First-principles data

| compound | space group | measured | theory | result |
|---|---|---|---|---|
| Mg$_{6}$K$_{5}$CsF$_{18}$ | C2/m | - | r²SCAN+rVV10 | theoretical density 3.53 g/cm^3; ΔE vs. competing phases 11 meV/atom; atomisation energy per atom 4.68 eV/atom |
| AlCu$_{17}$P$_{9}$ | I$\bar{4}$m2 | - | r2SCAN meta-GGA | theoretical density 6.25 g/cm^3; ΔE vs. competing phases 20 meV/atom; atomisation energy per atom 3.86 eV/atom; Fermi-level density of states 0.37 per eV per atom |
| Mn$_{13}$Si$_{2}$ | P$\bar{1}$ | - | r2SCAN meta-GGA | theoretical density 6.50 g/cm^3; ΔE vs. competing phases 80 meV/atom; atomisation energy per atom 3.49 eV/atom; Fermi-level density of states 0.64 per eV per atom |
| AcAlN2 | Pmmn | - | r2SCAN meta-GGA | theoretical density 8.26 g/cm^3; ΔE vs. competing phases 127 meV/atom; atomisation energy per atom 5.56 eV/atom |
| NiTaB | Cmcm | - | r2SCAN meta-GGA | theoretical density 12.63 g/cm^3; ΔE vs. competing phases 31 meV/atom; atomisation energy per atom 6.91 eV/atom; Fermi-level density of states 0.33 per eV per atom |
| Mg6Zn5In2Sb2O18F2 | I-4 | - | r2SCAN meta-GGA | theoretical density 5.27 g/cm^3; ΔE vs. competing phases 28 meV/atom; atomisation energy per atom 4.52 eV/atom |
| BSe | P6$_{3}$/mmc | - | vdW-DF-cx | theoretical density 4.62 g/cm^3; ΔE vs. competing phases 28 meV/atom |
| Ta$_{4}$Zr$_{4}$N$_{11}$ | P$\bar{1}$ | - | r2SCAN meta-GGA | theoretical density 7.82 g/cm^3; atomisation energy per atom 7.02 eV/atom; Fermi-level density of states 0.188 per eV per atom |
| Sn$_{3}$Sc$_{4}$O$_{12}$ | P$\bar{1}$ | - | r2SCAN meta-GGA | theoretical density 5.48 g/cm^3; ΔE vs. competing phases 30 meV/atom; atomisation energy per atom 6.04 eV/atom |
| AcTaO4 | I41/a | - | r2SCAN meta-GGA | theoretical density 8.54 g/cm^3; atomisation energy per atom 7.28 eV/atom |
| Al$_{4}$CuFe$_{3}$ | P4/mmm | - | r2SCAN meta-GGA | theoretical density 5.66 g/cm^3; ΔE vs. competing phases 13 meV/atom; atomisation energy per atom 4.27 eV/atom; Fermi-level density of states 0.43 per eV per atom |
| B$_{9}$C$_{2}$N$_{9}$ | Cm | - | r²SCAN+rVV10 | theoretical density 2.33 g/cm^3; ΔE vs. competing phases 35 meV/atom; atomisation energy per atom 7.00 eV/atom |
| Pd$_{15}$MnS$_{16}$ | C2/m | - | r2SCAN meta-GGA | theoretical density 6.43 g/cm^3; ΔE vs. competing phases 17 meV/atom; atomisation energy per atom 3.99 eV/atom; Fermi-level density of states 0.17 per eV per atom |
| Nb$_{4}$Mg$_{5}$O$_{15}$ | P$\bar{3}$ | - | r2SCAN meta-GGA | theoretical density 4.69 g/cm^3; ΔE vs. competing phases 33 meV/atom; atomisation energy per atom 6.17 eV/atom |
| L12 Al$_{3}$Hf | - | Al3Hf (I4/mmm): density = 6.31 g/cm³ (X-ray) | r2SCAN meta-GGA | theoretical density 6.43 g/cm^3; ΔE vs. competing phases 30 meV/atom; atomisation energy per atom 4.69 eV/atom; Fermi-level density of states 0.41 per eV per atom |
| Ti$_{3}$Si$_{5}$Sb | Pmmn | - | r2SCAN meta-GGA | theoretical density 4.87 g/cm^3; ΔE vs. competing phases 11 meV/atom; atomisation energy per atom 4.97 eV/atom; Fermi-level density of states 0.28 per eV per atom |